crystal, symmetry, method, result
monoclinic Ba₂MgAl₂, C2/m, r2SCAN, 5d-projected local density of states at the Fermi level per eV per barium atom 0.76; 3p-projected local density of states at the Fermi level per eV per aluminum atom 0.76
ZrCu5Al7, Imm2, r2SCAN, average volume of zirconium atoms by Bader partitioning 16.1 Å³; average volume of copper atoms by Bader partitioning 17.6 Å³; average volume of aluminum atoms by Bader partitioning 11.4 Å³